PBEsol on HSE06 geometries gives the Al_Hf-Sn_Hf complex in baddeleyite-type HfO₂ (charge 0, spin 1/2, about C1 symmetry, nucleus: Hf with 7 O at 2.03 to 2.28 Å, 2.28 Å from the atom with the most spin) (remark: a lower, rearranged state exists; the isotropic part lacks core polarization) a Hf-177 isotropic HFCC of -12.4 MHz and a dipolar ¹⁷⁷Hf hyperfine coupling constant T (A∥ = a_iso + 2T) of -0.52 MHz.